{"compound": "tetragonal Al2RuNi", "space_group": "P4/mmm, tetragonal", "method": "GGA-PBEsol", "resistivity times mean free path, ρλ (mean over directions) [10⁻¹⁶ Ω m²]": 11.99, "resistivity times mean free path, ρλ (in the basal plane) [10⁻¹⁶ Ω m²]": 10.39, "resistivity times mean free path, ρλ (along c) [10⁻¹⁶ Ω m²]": 17.34, "Poisson's ratio (Hill average)": 0.262, "longitudinal speed of sound in a polycrystal [km/s]": 6.895, "transverse speed of sound in a polycrystal [km/s]": 3.918}
{"compound": "Au2CuAl", "space_group": "I-4m2", "method": "GGA-PBEsol", "resistivity times mean free path, ρλ (mean over directions) [10⁻¹⁶ Ω m²]": 12.03, "resistivity times mean free path, ρλ (in the basal plane) [10⁻¹⁶ Ω m²]": 10.68, "resistivity times mean free path, ρλ (along c) [10⁻¹⁶ Ω m²]": 16.09, "Poisson's ratio (Hill average)": 0.408}
{"compound": "trigonal CoRu2", "space_group": "P-3m1, trigonal", "method": "GGA-PBEsol", "resistivity times mean free path, ρλ (mean over directions) [10⁻¹⁶ Ω m²]": 5.727, "resistivity times mean free path, ρλ (in the basal plane) [10⁻¹⁶ Ω m²]": 5.387, "resistivity times mean free path, ρλ (along c) [10⁻¹⁶ Ω m²]": 6.553}